Calculated properties

According to PET-OMat-S (machine-learned potential), the (101̄0) surface plane of Mo₃Nb₄V₂ in P3̄m1 (7.8-Å-thick slab) has a surface energy of 2.5 J/m².

At the r2SCAN+SOC level, the (11-20) surface of Ti3TaIn2C2 in P3m1 (7.8 Å film) (remark: doubtful: it includes the strain energy of another functional's geometry) shows a surface energy of 2.4 J/m².

According to rev-vdW-DF2, a Sn_Cu center (site 2 of 2) in AsCu₃S₄ in Pmn2₁ (substituted fraction x = 1/12) (remark: doubtful: it includes the strain energy of another functional's geometry) has a substitution energy E_sub of 0.5 eV.

At the r2SCAN+SOC level, Ca₂Ir₃V in P6₃/mmc shows a density of electronic states g(E) within roughly 0.4 eV on either side of the Fermi level of 0.730 states/eV per atom.

According to HSEsol, a Mg_Sn center (4-fold site) in GeLa₂Pd₄Sn₃ in C222 (substituted fraction x = 1/9) has a density of electronic states g(E) within roughly 0.4 eV on either side of the Fermi level of 0.443 states/eV per atom.

At the optB88-vdW level, a thin film exposing the (100) face of AuGeTe₄ (thickness t ≈ 10 Å (ordered-cell indices), Se substitution at the outermost Te sites) (remark: doubtful) shows a density of electronic states g(E) within roughly 0.2 eV on either side of the Fermi level of 0.454 states/eV per atom.

At the vdW-DF3-opt2 level, the (110) surface plane of Cu₂La₃Zn in P4/mmm (5.1-Å-thick slab) (remark: doubtful) shows a density of electronic states g(E) within roughly 0.2 eV on either side of the Fermi level of 1.462 states/eV per atom.

According to PBEsol, the (110) surface plane of MgScY₂ in P4mm (14.9-Å-thick slab) has a surface energy of 1.1 J/m².

At the HISS level, Co₂MnSe₆ in C2/m (remark: doubtful: the cells may be in different spin or electronic states, so their differences needn't come from the stated change) shows a total magnetic moment per atom of 0.2 Bohr magnetons per atom.

At the PBEsol level, the (100) surface plane of SeTi₂ in C2/m (13.7-Å-thick slab) shows a surface energy of 1.1 J/m².

At the r2SCAN+rVV10 level, a neutral N vacancy (next to 1 P) in La3Ni2N3P2 in I4/mmm (50-atom cell) shows a density of electronic states g(E) within roughly 0.4 eV on either side of the Fermi level of 0.281 states/eV per atom.

According to HSEsol, a Hf_Ta center (site 1 of 3) in C₂N₃Nb₂Ta₃ in P3m1 (substituted fraction x = 1/12) has a density of electronic states g(E) within roughly 0.4 eV on either side of the Fermi level of 0.349 states/eV per atom.

According to PBEsol, LuO₃Y in R3c has a mean atomic volume of 14 Å^3/atom.

At the PBEsol level, the (100) surface plane of AtBaH in P4/nmm (7.1-Å-thick slab) shows an ionization potential (IP) of 4.6 eV.

At the r2SCAN level, a neutral Cu vacancy in Sc3Cu4Si4 in C2/m (33-atom cell) shows an avg. 1NN radial relaxation around the defect (+ outward, − inward) of -0.048 angstrom and a displacement d_max of the most displaced host atom of 0.112 angstrom.

At the r2SCAN level, a Mn_Ti center in C₃GaNb₂Ti₂ in P6₃/mmc (8.33% Mn doping) shows an a-axis lattice constant of 3.119 angstrom, a unit cell dimension c of 23.49 angstrom, an avg. dopant–NN distance (3 neighbors) of 2.070 angstrom and a relative variation of the volume per atom of -0.543 %.

According to r2SCAN, the (11-20) surface of Ga3BN3P in P3m1 (7.9 Å film) has an electron affinity of 3.9 eV.

At the r2SCAN+SOC level, a neutral V_In center in AuCu₂In in I4̄m2 (simulation box of 36 atoms) shows a density of electronic states g(E) within roughly 0.4 eV on either side of the Fermi level of 0.292 states/eV per atom.

According to PBEsol, the (110) surface plane of NpTe in Fm3̄m (10.8-Å-thick slab) has a mean distance to the closest neighbouring atom of 3.016 angstrom, an extent of the slab's atomic coordinates along the surface normal of 9.004 angstrom and a minimum nearest-neighbour distance of 2.960 angstrom.

At the PBEsol level, Sn2Ge2AsO7 in Cm (middle pair) shows a pairwise interaction energy ΔE_int (positive = repulsive) of -2.276 eV.

According to PBEsol, a Co_Pd center (site 5 of 5) in Au₃MnPd₁₂ in P4/mmm (substituted fraction x = 1/24) has a substitution energy E_sub of 0.5 eV.

At the PBEsol level, MgO₁₀V₄ in Amm2 shows a density of electronic states g(E) within roughly 0.4 eV on either side of the Fermi level of 0.231 states/eV per atom, a spin polarization P close to the Fermi level of 83.08 % and a maximum spin magnetic moment on a single atom of 0.530 μ_B.

According to MACE-MPA-0 (machine-learned potential), Ti substituting for Zr in ZrPd2Cu in Pmmn (1 in 8) has a substitution energy E_sub of 0.5 eV.

At the HSE06 level, a neutral V_Mn center in Ag₂GeMnS₄ in I4̄ (32-site supercell, all Δμ = 0 relative to the elemental phases) (remark: doubtful: it includes the strain energy of another functional's geometry) shows a formation energy E_f of 4.8 eV.